Simulation summary

Calculations on the reaction SiN(CH3)2* + H* → HN(CH3)2* + Si* on Si-terminated MnP-type RhSi(011) (axes b < a < c) with harmonic transition-state theory on optB88-vdW//rev-vdW-DF2 (remark: the same calculation in rev-vdW-DF2 missed its lab check on barriers; only an estimate, as no saddle converged) yield a log10 of the forward rate constant in site⁻¹ s⁻¹ at 200 °C and unit coverages of 4.5, a log10 of the forward rate constant in site⁻¹ s⁻¹ at 300 °C and unit coverages of 6.0, a log10 of the forward rate constant in site⁻¹ s⁻¹ at 400 °C and unit coverages of 7.1 and a log10(k_rev/s⁻¹) at 300 °C, per site at unit coverages of 4.7.
With harmonic transition-state theory on rev-vdW-DF2, we obtain for the reaction Rh(CH2CHCHCH2)(Cp)* → Rh(cyclo[CCHCHCHCH])(CH2CHCHCH2)* + H* on Rh(211) (remark: this method missed its lab check on barriers) a log10 k_fwd (s⁻¹) at 200 °C of 8.5, a log10 k_fwd (s⁻¹) at 300 °C of 9.2, a log10 k_fwd (s⁻¹) at 400 °C of 9.8, a log10(k_rev/s⁻¹) at 300 °C, per site at unit coverages of 0.0 and a log10 of the reaction probability per incident gas molecule at 300 °C of 0.0.
With harmonic transition-state theory on optB88-vdW//rev-vdW-DF2, we obtain for the reaction SiBr3CH3* → SiBr3* + CH3* on Si-terminated hexagonal MoSi2(10-11) (remark: the same calculation in rev-vdW-DF2 missed its lab check on barriers) a log10 k_fwd (s⁻¹) at 200 °C of -6.2, a log10 k_fwd (s⁻¹) at 300 °C of -2.9, a log10 k_fwd (s⁻¹) at 400 °C of -0.5 and a log10 of the reaction probability per incident gas molecule at 300 °C of -14.3.
Calculations on the reaction SiF3I* → SiF2I* + F* on Ru/Si-terminated CsCl-type RuSi(110) with harmonic transition-state theory on RPBE//rev-vdW-DF2 (remark: only an estimate, as no saddle converged; the reactant is unbound in this method, so this means little) yield a log10 k_fwd (s⁻¹) at 200 °C of -4.0, a log10 k_fwd (s⁻¹) at 300 °C of -1.2 and a log10 k_fwd (s⁻¹) at 400 °C of 0.8.
Calculations on the surface reaction cyclo[CH(O)CH2CH2CHCHCH](ads) → chd(ads) + O(ads) on Ru(0001) (chd: 1,3-cyclohexadiene) with harmonic transition-state theory on optB88-vdW//rev-vdW-DF2 (remark: the same calculation in rev-vdW-DF2 missed its lab check on barriers) yield a log10 k_fwd (s⁻¹) at 200 °C of 7.8, a log10 k_fwd (s⁻¹) at 300 °C of 8.8, a log10 k_fwd (s⁻¹) at 400 °C of 9.6 and a log10(k_rev/s⁻¹) at 300 °C, per site at unit coverages of 1.1.
With harmonic transition-state theory on r2SCAN+rVV10//rev-vdW-DF2, we obtain for CH3OH* → CH3O* + H* on Al/Ir-terminated IrAl(110) (remark: the same calculation in rev-vdW-DF2 missed its lab check on barriers) a log10 k_fwd (s⁻¹) at 200 °C of 8.9, a log10 k_fwd (s⁻¹) at 300 °C of 9.6, a log10 k_fwd (s⁻¹) at 400 °C of 10.1, a log10(k_rev/s⁻¹) at 300 °C, per site at unit coverages of 1.8 and a log10 of the reaction probability per incident gas molecule at 300 °C of -0.1.
Calculations on the Ti(NH2)I* + H* → Ti(NH2)* + HI* step on the (100) surface of TiN with mixed N/Ti termination with harmonic transition-state theory on optB88-vdW//rev-vdW-DF2 (remark: the same calculation in rev-vdW-DF2 missed its lab check on barriers; no saddle, and the path may rise further) yield a log10 of the forward rate constant in site⁻¹ s⁻¹ at 200 °C and unit coverages of -15.4, a log10 of the forward rate constant in site⁻¹ s⁻¹ at 300 °C and unit coverages of -10.2, a log10 of the forward rate constant in site⁻¹ s⁻¹ at 400 °C and unit coverages of -6.5 and a log10(k_rev/s⁻¹) at 300 °C, per site at unit coverages of 13.1.
Calculations on IrF* + H* → Ir* + HF* on Ir(111) with harmonic transition-state theory on rev-vdW-DF2 (remark: this method missed its lab check on barriers; the saddle is only one stage's, and another may be higher; DFT didn't follow the whole path) yield a log10 of the forward rate constant in site⁻¹ s⁻¹ at 200 °C and unit coverages of -2.9, a log10 of the forward rate constant in site⁻¹ s⁻¹ at 300 °C and unit coverages of -0.2, a log10 of the forward rate constant in site⁻¹ s⁻¹ at 400 °C and unit coverages of 1.8 and a log10(k_rev/s⁻¹) at 300 °C, per site at unit coverages of 11.5.
Calculations on the reaction Al(C2H5)2(hfac)* → Al(C2H5)2* + hfac* on Al-terminated θ-CuAl2(001) (hfac: hexafluoroacetylacetonate) with harmonic transition-state theory on rev-vdW-DF2 (remark: this method missed its lab check on barriers; the barrier may be too low, as DFT didn't follow the whole path; DFT didn't follow the whole path) yield a log10 k_fwd (s⁻¹) at 200 °C of 1.7, a log10 k_fwd (s⁻¹) at 300 °C of 3.8, a log10 k_fwd (s⁻¹) at 400 °C of 5.4 and a log10 of the reaction probability per incident gas molecule at 300 °C of 0.0.
With harmonic transition-state theory on rev-vdW-DF2, we obtain for the surface reaction Mo(CH2CHCH2)3(CH2CHCH)_ads → Mo(CH2CHCH2)3_ads + CH2CHCH_ads over Mo(110) (remark: this method missed its lab check on barriers; the barrier may be far too high, as the path may not begin at the reactant's lowest pose; only an estimate, as no saddle converged) a log10 k_fwd (s⁻¹) at 200 °C of -2.0, a log10 k_fwd (s⁻¹) at 300 °C of 0.9, a log10 k_fwd (s⁻¹) at 400 °C of 3.0 and a log10(k_rev/s⁻¹) at 300 °C, per site at unit coverages of -3.0.
With harmonic transition-state theory on optB88-vdW//rev-vdW-DF2, we obtain for the decomposition of surface-bound CH2C(O)CHNCH to surface-bound CH2C(O)CHNC and hydrogen adatom on Cu(111) (remark: the same calculation in rev-vdW-DF2 missed its lab check on barriers) a log10 k_fwd (s⁻¹) at 200 °C of 3.5, a log10 k_fwd (s⁻¹) at 300 °C of 5.1, a log10 k_fwd (s⁻¹) at 400 °C of 6.3 and a log10(k_rev/s⁻¹) at 300 °C, per site at unit coverages of 5.8.
Calculations on the reaction Si3H8* → SiH3SiHSiH3* + H* on Si-terminated CoSi2(111) precovered with 6.3 CH2CHCH2 per nm² (1.12 nm² cell) with harmonic transition-state theory on rev-vdW-DF2 (remark: this method missed its lab check on clean surfaces' barriers; the surface itself rearranges; the search may have missed a lower arrangement of the layer; the barrier may be too low, as DFT didn't follow the whole path) yield a log10 k_fwd (s⁻¹) at 200 °C of -11.0, a log10 k_fwd (s⁻¹) at 300 °C of -7.2, a log10 k_fwd (s⁻¹) at 400 °C of -4.5 and a decadic logarithm of the reactive sticking coefficient at 300 °C in the absence of blocking by the layer of -19.7.
Calculations on the elementary step Si2H6(ads) + I(ads) → SiH3SiH2(ads) + HI(ads) on the Si-terminated (10-12) surface of TaSi2 with harmonic transition-state theory on rev-vdW-DF2 (remark: this method missed its lab check on barriers; an adsorbate has partly split; the surface itself rearranges) yield a log10 of the forward rate constant in site⁻¹ s⁻¹ at 200 °C and unit coverages of 0.3, a log10 of the forward rate constant in site⁻¹ s⁻¹ at 300 °C and unit coverages of 2.6 and a log10 of the forward rate constant in site⁻¹ s⁻¹ at 400 °C and unit coverages of 4.3.
Calculations on the reaction Al(CH3CH(CH2)CH3)2(CH2CHCH2)* → Al(CH3CH(CH2)CH3)(CH2CHCH2)* + CH3CH(CH2)CH3* on Al/Co-terminated CoAl(110) with harmonic transition-state theory on r2SCAN+rVV10//rev-vdW-DF2 (remark: the same calculation in rev-vdW-DF2 missed its lab check on barriers; a bond is so stretched that an adsorbate may be little more than its pieces; the program warned about an electronic state; the slab's lower magnetic state isn't used) yield a log10 k_fwd (s⁻¹) at 200 °C of 9.4, a log10 k_fwd (s⁻¹) at 300 °C of 9.8 and a log10 k_fwd (s⁻¹) at 400 °C of 10.1.
With harmonic transition-state theory on r2SCAN+rVV10//rev-vdW-DF2, we obtain for the reaction Nb(N(CH3)2)2* → Nb(N(CH3)2)* + N(CH3)2* on Si-terminated NbSi2(10-12) (remark: the same calculation in rev-vdW-DF2 missed its lab check on barriers) a log10 k_fwd (s⁻¹) at 200 °C of 7.7, a log10 k_fwd (s⁻¹) at 300 °C of 8.9, a log10 k_fwd (s⁻¹) at 400 °C of 9.7 and a log10(k_rev/s⁻¹) at 300 °C, per site at unit coverages of 5.7.
Calculations on the reaction Ta((CH3)3CN)(NH)* → Ta((CH3)3CNH)N* on N-terminated ε-TaN(10-11) with harmonic transition-state theory on RPBE//rev-vdW-DF2 yield a log10 k_fwd (s⁻¹) at 200 °C of -2.6, a log10 k_fwd (s⁻¹) at 300 °C of 0.2, a log10 k_fwd (s⁻¹) at 400 °C of 2.2 and a log10(k_rev/s⁻¹) at 300 °C of 2.7.
With harmonic transition-state theory on r2SCAN+rVV10//rev-vdW-DF2, we obtain for Al(CH3)3Cl* + NiCl* → Al(CH3)2Cl* + Ni(CH3)Cl* on NiAl(110) (Al/Ni termination) (remark: the same calculation in rev-vdW-DF2 missed its lab check on barriers; the path may rise further; only an estimate, as no saddle converged) a log10 of the forward rate constant in site⁻¹ s⁻¹ at 200 °C and unit coverages of 9.7, a log10 of the forward rate constant in site⁻¹ s⁻¹ at 300 °C and unit coverages of 10.3, a log10 of the forward rate constant in site⁻¹ s⁻¹ at 400 °C and unit coverages of 10.7 and a log10(k_rev/s⁻¹) at 300 °C, per site at unit coverages of 1.0.
Calculations on the decomposition of surface-bound WOCl2 to surface-bound WCl2 and oxygen adatom on W(110) with harmonic transition-state theory on r2SCAN+rVV10//rev-vdW-DF2 (remark: the same calculation in rev-vdW-DF2 missed its lab check on barriers; no saddle, as the path falls straight to the products) yield a log10 k_fwd (s⁻¹) at 200 °C of 9.2, a log10 k_fwd (s⁻¹) at 300 °C of 9.7, a log10 k_fwd (s⁻¹) at 400 °C of 10.1 and a log10(k_rev/s⁻¹) at 300 °C, per site at unit coverages of 1.8.
Calculations on NiSi(111), Ni/Si-terminated: cyclo[C(CH2CH3)(SiI2)CHCHCHCH]* → cyclo[C(CH2CH3)(SiI)CHCHCHCH]* + I* with harmonic transition-state theory on RPBE//rev-vdW-DF2 yield a log10 k_fwd (s⁻¹) at 200 °C of 13.0, a log10 k_fwd (s⁻¹) at 300 °C of 13.1, a log10 k_fwd (s⁻¹) at 400 °C of 13.1 and a log10(k_rev/s⁻¹) at 300 °C, per site at unit coverages of 7.2.
Calculations on the reaction CH2NH2(a) → CH2NH(a) + H(a) on Al-terminated γ-TiAl(110) with harmonic transition-state theory on RPBE//rev-vdW-DF2 yield a log10 k_fwd (s⁻¹) at 200 °C of 1.8, a log10 k_fwd (s⁻¹) at 300 °C of 3.7, a log10 k_fwd (s⁻¹) at 400 °C of 5.1 and a log10(k_rev/s⁻¹) at 300 °C, per site at unit coverages of 3.9.
Calculations on ligand loss from adsorbed Al(CH3CH(CH3)O) yielding one Al adatom and adsorbed CH3CH(CH3)O on Al-terminated Al3Ti(110) with harmonic transition-state theory on rev-vdW-DF2 (remark: this method missed its lab check on barriers) yield a log10 k_fwd (s⁻¹) at 200 °C of 6.8, a log10 k_fwd (s⁻¹) at 300 °C of 7.7, a log10 k_fwd (s⁻¹) at 400 °C of 8.3 and a log10(k_rev/s⁻¹) at 300 °C, per site at unit coverages of 7.6.
With harmonic transition-state theory on RPBE//rev-vdW-DF2, we obtain for Si2H6* → SiH3SiH2* + H* on Si-terminated C54-TiSi2(111) with 8.8 Br/nm² preadsorbed (simulation cell of 1.36 nm² in the surface plane) (remark: the surface itself rearranges; the layer has a lower arrangement that the search missed; the search may have missed a lower arrangement of the layer; may include a further rebuilding of the surface; the layer is metastable; the reactant is unbound in this method, so this means little) a log10 k_fwd (s⁻¹) at 200 °C of -10.9, a log10 k_fwd (s⁻¹) at 300 °C of -7.0 and a log10 k_fwd (s⁻¹) at 400 °C of -4.2.
Calculations on the reaction of adsorbed Mo(NH2)Br2 with adsorbed H to produce adsorbed Mo(NH2)Br and HBr on the Mo/N-terminated (001) surface of β-Mo2N with harmonic transition-state theory on r2SCAN+rVV10//rev-vdW-DF2 (remark: the same calculation in rev-vdW-DF2 missed its lab check on barriers; close to its periodic image, so may depend on the cell's size; no saddle, and the path may rise further) yield a log10 of the forward rate constant in site⁻¹ s⁻¹ at 200 °C and unit coverages of -11.7, a log10 of the forward rate constant in site⁻¹ s⁻¹ at 300 °C and unit coverages of -7.2 and a log10 of the forward rate constant in site⁻¹ s⁻¹ at 400 °C and unit coverages of -4.1.
With harmonic transition-state theory on RPBE//rev-vdW-DF2, we obtain for the step SiCH3* + H* → CH4* + Si* on the (0001) facet of Co a log10 of the forward rate constant in site⁻¹ s⁻¹ at 200 °C and unit coverages of -10.1, a log10 of the forward rate constant in site⁻¹ s⁻¹ at 300 °C and unit coverages of -6.0, a log10 of the forward rate constant in site⁻¹ s⁻¹ at 400 °C and unit coverages of -3.1 and a log10(k_rev/s⁻¹) at 300 °C, per site at unit coverages of -2.0.
With harmonic transition-state theory on RPBE//rev-vdW-DF2, we obtain for *Al(CH3)3Cl + *RuCl3 → *Al(CH3)2Cl + *Ru(CH3)Cl3 on Al-terminated RuAl(100) (remark: an adsorbate has partly split; a bond is so stretched that an adsorbate may be little more than its pieces; close to its periodic image, so may depend on the cell's size; the barrier may be far too high, as the path may not begin at the reactant's lowest pose; only an estimate, as no saddle converged) a log10 of the forward rate constant in site⁻¹ s⁻¹ at 200 °C and unit coverages of -4.7, a log10 of the forward rate constant in site⁻¹ s⁻¹ at 300 °C and unit coverages of -1.9 and a log10 of the forward rate constant in site⁻¹ s⁻¹ at 400 °C and unit coverages of 0.1.
With harmonic transition-state theory on r2SCAN+rVV10//rev-vdW-DF2, we obtain for scission of surface-bound COH into surface-bound OH and a carbon adatom on the Co/Si termination of CoSi(100) (remark: the same calculation in rev-vdW-DF2 missed its lab check on barriers; the slab's lower magnetic state isn't used) a log10 k_fwd (s⁻¹) at 200 °C of 2.4, a log10 k_fwd (s⁻¹) at 300 °C of 4.2 and a log10 k_fwd (s⁻¹) at 400 °C of 5.5.
With harmonic transition-state theory on RPBE//rev-vdW-DF2, we obtain for the surface reaction CH2CH_ads → CH2_ads + CH_ads over Pt(111) a log10 k_fwd (s⁻¹) at 200 °C of -3.1, a log10 k_fwd (s⁻¹) at 300 °C of -0.2, a log10 k_fwd (s⁻¹) at 400 °C of 1.8 and a log10(k_rev/s⁻¹) at 300 °C, per site at unit coverages of -1.0.
Calculations on the reaction NH2* + O* → NH* + OH* on Al-terminated Al3Ta(110) with harmonic transition-state theory on RPBE//rev-vdW-DF2 yield a log10 of the forward rate constant in site⁻¹ s⁻¹ at 200 °C and unit coverages of 3.1, a log10 of the forward rate constant in site⁻¹ s⁻¹ at 300 °C and unit coverages of 4.8, a log10 of the forward rate constant in site⁻¹ s⁻¹ at 400 °C and unit coverages of 6.0 and a log10(k_rev/s⁻¹) at 300 °C, per site at unit coverages of 8.0.
Calculations on CH2NH* → CHNH* + H* on Hf/N-terminated HfN(100) with harmonic transition-state theory on optB88-vdW//rev-vdW-DF2 (remark: the same calculation in rev-vdW-DF2 missed its lab check on barriers; the program warned about an electronic state) yield a log10 k_fwd (s⁻¹) at 200 °C of 6.4, a log10 k_fwd (s⁻¹) at 300 °C of 7.5, a log10 k_fwd (s⁻¹) at 400 °C of 8.3, a log10(k_rev/s⁻¹) at 300 °C, per site at unit coverages of 7.5 and a log10 of the reaction probability per incident gas molecule at 300 °C of 0.0.
With harmonic transition-state theory on r2SCAN+rVV10//rev-vdW-DF2, we obtain for the breakup of surface-bound CH3C(O)CHC(CH2)O into an adsorbed CH3C(O)CHCCH2 fragment and one oxygen adatom on the scandium/silicon-terminated (010) face of ScSi (c the shortest axis, b the longest) (remark: the same calculation in rev-vdW-DF2 missed its lab check on barriers; the program warned about an electronic state) a log10 k_fwd (s⁻¹) at 200 °C of -0.6, a log10 k_fwd (s⁻¹) at 300 °C of 1.7, a log10 k_fwd (s⁻¹) at 400 °C of 3.4 and a log10(k_rev/s⁻¹) at 300 °C, per site at unit coverages of 0.9.
Calculations on the surface reaction SiCH3* → CH3* + Si* on the Ni-terminated δ-Ni2Si(100) surface (axes b < a < c) with harmonic transition-state theory on optB88-vdW//rev-vdW-DF2 (remark: the same calculation in rev-vdW-DF2 missed its lab check on barriers; the surface itself rearranges) yield a log10 k_fwd (s⁻¹) at 200 °C of 3.4, a log10 k_fwd (s⁻¹) at 300 °C of 5.1, a log10 k_fwd (s⁻¹) at 400 °C of 6.2 and a log10(k_rev/s⁻¹) at 300 °C, per site at unit coverages of 9.0.
Calculations on SiCH3(ads) → CH3(ads) + Si(ads) on Si-terminated Mo3Si(110) with harmonic transition-state theory on optB88-vdW//rev-vdW-DF2 (remark: the same calculation in rev-vdW-DF2 missed its lab check on barriers) yield a log10 k_fwd (s⁻¹) at 200 °C of 1.0, a log10 k_fwd (s⁻¹) at 300 °C of 2.9, a log10 k_fwd (s⁻¹) at 400 °C of 4.3 and a log10(k_rev/s⁻¹) at 300 °C, per site at unit coverages of 4.0.